Computed values

Experiment gives bulk CuGaS2 (I-42d) a band gap of 2.43 eV. LDA gives the (11-20) surface of CuGaS2 in P3m1 (7.5 Å film) a calculated smallest direct gap of 0.991 eV.
HSE06 predicts that In3GaSb2P2 in Cmm2 (remark: doubtful: it includes the strain energy of another functional's geometry) has a ΔH_mix relative to In3GaP4 (P-43m) and In3GaSb4 (P-43m) of 56.92 meV atom⁻¹.
PBEsol gives In substituting for Zn (next to 3 S and 1 Se) in CdZn2S2Se in P3m1 (1 in 8) a ΔE_sub of 1.2 eV.
PET-MAD-S 1.6 (machine-learned potential) predicts that L12 Pd3Au in Pm-3m has a Hill-averaged shear modulus GH of 38.07 GPa, an isotropic Young's modulus in the Voigt–Reuss–Hill (VRH) scheme of 105.7 GPa, a ΔH_mix from the Fm-3m end members Pd and Au of -36.11 meV atom⁻¹, an isotropic Poisson ratio (VRH) of 0.388, an isotropic aggregate VP of 3.892 km/s and a shear sound speed (polycrystalline) of 1.667 km/s.